Simulation summary

Q: What does MACE-MPA-0 (machine-learned potential) give for Zr₂ScRu₃ (space group Immm, no. 71) (remark: without LO-TO splitting)?
A: The highest phonon wavenumber at q = 0 (without LO–TO splitting) is 239 1/cm.

Task: estimate the DFT (PBEsol) result for ordered CdS₀.₂₅Se₀.₇₅ (space group Pmm2, no. 25) (on the lattice of Hg4SSe3).
Answer: CBM effective mass 0.06 mₑ

Q: What does r2SCAN meta-GGA give for FePt2Mn6 (space group C2/m) (on the lattice of FePt2Ni6)?
A: The mean density of states in a window of roughly ±0.2 eV centred on E_F is 1.015 states/eV per atom, the spin polarisation near the Fermi level is 45.13 % and the largest on-site spin moment is 3.309 μ_B.

Task: estimate the HSE06 hybrid DFT result for LaYFe2CSi2 (space group Cm) (+1.2% uniaxial strain along [010]).
Answer: cell volume per atom 16.3 Å³/atom

Task: estimate the r2SCAN meta-GGA result for La₂NiCdO₆ (space group R3, no. 146) (R3 order with 43% unlike pairs).
Answer: cell volume per atom 13.0 Å³/atom

Task: estimate the DFT (PBEsol) result for Sc2Se3 (space group Fddd) (-2% biaxial strain in the (001) plane).
Answer: cell volume per atom 22.5 Å³/atom

Task: estimate the r2SCAN meta-GGA result for Sr₃AsClBr₂ (space group P4/mmm, no. 123) (-1% biaxial strain in the (001) plane).
Answer: CBM effective mass 0.40 mₑ

Task: estimate the SevenNet-0 (machine-learned potential) result for Mg₃SnZn₃O₇ (space group R3m, no. 160) (remark: without LO-TO splitting).
Answer: highest phonon wavenumber at q = 0 (without LO–TO splitting) 576 1/cm